zinc-blende GaSb, Cu atom occupying a Ga lattice site, lowest formation energy configuration for each q; r²SCAN (remark: not checked against measurements); lowest principal value of the elastic dipole (positive if it expands the crystal) (charge -1, Fermi level at the valence band top) -7.3 eV; middle principal value of the elastic dipole (positive if it expands the crystal) (charge -1, Fermi level at the valence band top) -1.0 eV; highest principal value of the elastic dipole (positive if it expands the crystal) (charge -1, Fermi level at the valence band top) -1.0 eV
beta-Ga2O3 (C2/m), Cd on Ga's site, in its lowest form at each charge; DD-r2SCAN (remark: not checked against measurements); lowest principal value of the elastic dipole (positive if it expands the crystal) (charge -1, Fermi level at the valence band top) 11.8 eV; middle principal value of the elastic dipole (positive if it expands the crystal) (charge -1, Fermi level at the valence band top) 13.6 eV; highest principal value of the elastic dipole (positive if it expands the crystal) (charge -1, Fermi level at the valence band top) 16.9 eV
zinc-blende GaP (No. 216), S atom occupying a P lattice site adjacent to a Mg atom occupying a Ga lattice site, lowest formation energy configuration for each q; DD-r2SCAN (remark: not checked against measurements); lowest principal value of the elastic dipole (positive if it expands the crystal) (charge 0) 3.4 eV; middle principal value of the elastic dipole (positive if it expands the crystal) (charge 0) 4.3 eV; highest principal value of the elastic dipole (positive if it expands the crystal) (charge 0) 4.3 eV
monoclinic HfO2 (P21/c), Mg on Hf's site next to Sn on Hf's site, in its lowest form at each charge; DD-r2SCAN (remark: not checked against measurements); lowest principal value of the elastic dipole (positive if it expands the crystal) (charge 0) -6.7 eV; middle principal value of the elastic dipole (positive if it expands the crystal) (charge 0) -1.9 eV; highest principal value of the elastic dipole (positive if it expands the crystal) (charge 0) 4.7 eV
α-quartz GeO$_{2}$, H at an interstitial site adjacent to a N atom occupying an O lattice site, lowest formation energy configuration for each q; DD-r2SCAN (remark: not checked against measurements); lowest principal value of the elastic dipole (positive if it expands the crystal) (charge 0) -0.4 eV; middle principal value of the elastic dipole (positive if it expands the crystal) (charge 0) 0.6 eV; highest principal value of the elastic dipole (positive if it expands the crystal) (charge 0) 3.0 eV
α-quartz SiO$_{2}$, missing Si atom adjacent to a Ge atom occupying a Si lattice site, lowest formation energy configuration for each q; r²SCAN (remark: depends on the cell's size; the supercell may bias an open shell's anisotropy; not checked against measurements); lowest principal value of the elastic dipole (positive if it expands the crystal) (charge -1, Fermi level at the valence band top) -24.3 eV; middle principal value of the elastic dipole (positive if it expands the crystal) (charge -1, Fermi level at the valence band top) -7.4 eV; highest principal value of the elastic dipole (positive if it expands the crystal) (charge -1, Fermi level at the valence band top) 8.4 eV
ZB GaAs, Ga on the As site adjacent to a C atom occupying an As lattice site, lowest formation energy configuration for each q; HSE (remark: the spin is unsure); lowest principal value of the elastic dipole (positive if it expands the crystal) (charge 0) -11.7 eV; middle principal value of the elastic dipole (positive if it expands the crystal) (charge 0) -9.6 eV; highest principal value of the elastic dipole (positive if it expands the crystal) (charge 0) -2.3 eV
rhombohedral perovskite LaAlO$_{3}$, K at an interstitial site, ground-state configuration along the migration path; GGA-PBEsol (remark: rough, as the host's stress is far from linear; a rival form or path lies close; not checked against measurements); lowest principal value of the elastic dipole (positive if it expands the crystal) (charge +1, Fermi level at the valence band top) 24.8 eV; middle principal value of the elastic dipole (positive if it expands the crystal) (charge +1, Fermi level at the valence band top) 28.8 eV; highest principal value of the elastic dipole (positive if it expands the crystal) (charge +1, Fermi level at the valence band top) 40.9 eV
w-AlN, S atom occupying a N lattice site adjacent to an O atom occupying a N lattice site, lowest formation energy configuration for each q; DD-r2SCAN (remark: not checked against measurements); lowest principal value of the elastic dipole (positive if it expands the crystal) (charge 0) 17.4 eV; middle principal value of the elastic dipole (positive if it expands the crystal) (charge 0) 19.7 eV; highest principal value of the elastic dipole (positive if it expands the crystal) (charge 0) 31.8 eV
cubic diamond (C), Be-vacancy complex, lowest formation energy configuration for each q; r²SCAN; lowest principal value of the elastic dipole (positive if it expands the crystal) (charge -1, Fermi level at the valence band top) -16.2 eV; middle principal value of the elastic dipole (positive if it expands the crystal) (charge -1, Fermi level at the valence band top) 6.7 eV; highest principal value of the elastic dipole (positive if it expands the crystal) (charge -1, Fermi level at the valence band top) 16.5 eV
wurtzite ZnO, missing Zn atom adjacent to a Be atom occupying a Zn lattice site, ground-state configuration along the migration path; GGA-PBEsol (remark: a rival form or path lies close; not checked against measurements); lowest principal value of the elastic dipole (positive if it expands the crystal) (charge -2, Fermi level at the valence band top) -12.0 eV; middle principal value of the elastic dipole (positive if it expands the crystal) (charge -2, Fermi level at the valence band top) -11.6 eV; highest principal value of the elastic dipole (positive if it expands the crystal) (charge -2, Fermi level at the valence band top) -9.1 eV
wurtzite GaN (P63mc), S on N's site next to a vacancy of Ga, in its lowest form at each charge; HSE (remark: not checked against measurements); lowest principal value of the elastic dipole (positive if it expands the crystal) (charge -1, Fermi level at the valence band top) 7.1 eV; middle principal value of the elastic dipole (positive if it expands the crystal) (charge -1, Fermi level at the valence band top) 11.1 eV; highest principal value of the elastic dipole (positive if it expands the crystal) (charge -1, Fermi level at the valence band top) 15.9 eV